| crystal | system | method | remark | energy relative to the same capacitor with a film that started polar [meV per formula unit] |
|---|---|---|---|---|
| a shorted capacitor of monoclinic (P21/c) ZrO2 (001) between O-ended RuO2(100) electrodes | 8 cation planes thick, clamped to the polar phase's lattice, twofold axis a along the polar phase's long axis, rutile RuO2 strained to fit the film, abrupt single-domain model | RPBE on r2SCAN+rVV10 geometries | not checked against measurements; an electrode reconstructed; an energy is sensitive to spin; an electrode reconstructed in the reference capacitor; the film didn't stay polar in the reference capacitor | -31 |